1. trigonal CrV3Se8 (P-3m1): rVV10 (remark: doubtful) Voigt–Reuss–Hill shear modulus 21.64 GPa, modulus of elasticity (Hill average) 54.08 GPa, C11 95.63 GPa, C12 11.88 GPa, C13 23.08 GPa, C33 38.80 GPa